DFT results

BiSbTe₃ in No. 160, nanosheet, 2 layers | PBE+D3(BJ) (remark: doubtful) | VBM depth below vacuum 4.8 eV
ordered KSn₁.₂₅Si₁.₇₅P₃ in No. 6 | PBE0@PBE | theoretical Eg 2.5 eV
ZnGaInO₄ in No. 160, magnesium at the zinc position (Mg_Zn), 1 in 7 | PBE | substitution energy E_sub -2.6 eV
Nb2WCN2 in P3m1, Cl substituting for C, 1 in 4 | LDA | average DOS within approximately ±0.4 eV of the Fermi level 0.230 states/eV per atom